Simulation summary

amorphous MoO3 with 4.1 OH per nm² (a model of molybdenum's native oxide), reaction O-H* + Ru(EtCp)2 → O-Ru(EtCp)* + EtCpH (Ru(EtCp)2 = bis(ethylcyclopentadienyl)ruthenium), 1.46 nm² cell by r2SCAN+rVV10 (remark: not checked against measurements; one patch of a glass that a learned potential made) → reaction energy (from the separated reactants to the adsorbed products) -0.69 eV, reaction energy (from the separated reactants to the separated products) 0.47 eV, reaction energy (from the separated reactants to the separated products, with the surface annealed) 0.37 eV, desorption energy of the gaseous product 1.16 eV